Calculated properties

* Ta interstitial in a-Hf$_{41}$Si$_{11}$N$_{48}$, relaxed from the largest voids, mean over sites: r2SCAN (remark: a learned potential made the glass) Bader charge of Ta at the saddle point of the lowest-barrier hop 1.22 e, Bader volume of Ta at the saddle point of the lowest-barrier hop 16.9 Å³, magnetic moment of Ta at the saddle point of the jump with the lowest migration barrier 0 μ_B, nearest-neighbor distance of Ta at the saddle point of the lowest-barrier hop 2.09 Å
* trigonal Ni$_2$Al$_3$ (space group #164), Ta diffusing by the vacancy mechanism, on Ni's site, paired with a vacancy of Ni: r2SCAN Q$_B$(Ta, TS) from Bader charge analysis -0.57 e, magnetic moment of Ta at the transition state 0 μ_B, transition-state relaxation volume 12.7 Å³, minimum Ta-Al distance at the transition state 2.58 Å, minimum Ta-Ni distance at the transition state 2.60 Å
* Ta atom occupying an W site in amorphous W$_{39}$Si$_{23}$N$_{38}$, mean over sites: r2SCAN (remark: a learned potential made the glass) Bader charge of Ta 1.45 e, V$_{Bader}$(Ta) 13.4 Å³, on-site magnetic moment of Ta 0 μ_B, distance from Ta to its nearest neighbor 2.08 Å
* VN (space group P-6m2), added Ta atom, having taken the site of one V, which it pushed off: r2SCAN Bader charge on Ta 1.95 e, atomic magnetic moment of tantalum 0 μ_B, defect relaxation volume 24.5 Å³, minimum Ta-N distance 2.08 Å, minimum Ta-V distance 2.68 Å
* bare θ-TaN(0001), ending in Ta, surface Ta atom (bonded to 3 N, and to Cl and Hf of the adsorbate; level with the adsorbate-free surface's top heavy atom; one of 2 alike) beside reacted HfCl4 (split into Cl2Hf (on Ta) and 2 × Cl (on Ta)), coverage 1.12 per nm²: r²SCAN on r²SCAN+rVV10 geometries (remark: the surface is metastable, as it has a lower form; other products may be lower) Ta Bader charge (ground state) 0.88 e, Bader charge on Ta in the core-hole state, including the charge of the hole 0.21 e
* bare (110)-oriented tantalum surface, surface Ta atom (bonded to 2 H and 10 Ta, and to C of the adsorbate; 0.1 Å above the adsorbate-free surface's top heavy atom) beside reacted GaEt3 (split into C2H5Ga (on Ta), C2H5 (on Ta), C2H4 (on Ta) and H (on Ta)), coverage 0.81 per nm²: r²SCAN on r²SCAN+rVV10 geometries (remark: other products may be lower) Ta Bader charge (ground state) 0.46 e, Bader charge on Ta in the core-hole state, including the charge of the hole -0.26 e
* hexagonal palladium silicide (Pd$_2$Si) (space group #189), Ta diffusing by the vacancy mechanism, on Pd's site, paired with a vacancy of Pd: r2SCAN Bader charge of Ta in the lowest-energy configuration 1.33 e, magnetic moment of Ta in the lowest-energy state 0 μ_B, relaxation volume Ω$_{rel}$ of the lowest-energy state -3.0 Å³, shortest Ta-Si distance in the lowest-energy state 2.62 Å, shortest Ta-Pd distance in the lowest-energy state 2.76 Å
* Nb4N3 (space group I4/mmm), Ta migration by the interstitial mechanism: r2SCAN Bader charge of Ta in the lowest-energy configuration 1.34 e, magnetic moment of Ta in the lowest-energy state 0 μ_B, relaxation volume Ω$_{rel}$ of the lowest-energy state 20.2 Å³, shortest Ta-N distance in the lowest-energy state 2.12 Å